{"compound": "Ca3NP", "space_group": "P63/mmc", "method": "r2SCAN50", "theoretical band-gap energy [eV]": 3.62}
{"compound": "ordered Ge0.1Sn0.9", "space_group": "#160", "system": "ε_biax = +1.5% in the (0001) plane", "method": "DFT-LDA", "theoretical band-gap energy [eV]": 0.00}